[PBEsol on HSE06 geometries] monoclinic zirconia, pair made of Y on the Zr site and Cl on the O site, charge -1, spin 1/2, on the O site with 3 Zr at a mean 2.09 Å, about C1 symmetry, nucleus: Zr with 7 O at 2.00 to 2.34 Å, 3.29 Å from the atom with the most spin (remark: not checked against measurements): quadrupole interaction constant eQV_zz/h for zirconium-91 = 24.0 MHz